Computed values

| formula | case | method | V/N_cation [Å^3] |
|---|---|---|---|
| Hf0.75Zr0.25O2 (Pbcn, SG 60) with magnesium at 6.25% of cation sites, charge neutrality being kept by oxygen vacancies at 3.12% of oxygen sites | zero pressure, one Hf23Zr7Mg2O62 SQS | r2SCAN+rVV10 | 36.24 |